| formula | symmetry | functional | formation energy from the elements [eV atom⁻¹] |
|---|---|---|---|
| Al2RhRu2Ta | #99 | GGA-PBEsol | -0.69 |
| NbTiSi2As2 | #99 | HSE | -0.72 |